Formula, System, Method, Remark, "log10(θ) at adsorption-desorption equilibrium for the intact molecule, 250 °C, reactions ignored"
OH-terminated amorphous SiO2 (4.1 OH nm⁻²), "tetrakis(tert-butoxo)hafnium adsorbed on a full inhibitor layer of acetic acid (bound by AcOH + OH* → C2H3O2* + H2O; 3.4 per nm²), in-plane cell area 1.45 nm², pressure of the gas 10 Pa", transition-state theory on optB88-vdW//r2SCAN+rVV10, not checked against measurements; one patch of a glass that a learned potential made; the slab has a lower form; with estimated vibrations, -4.0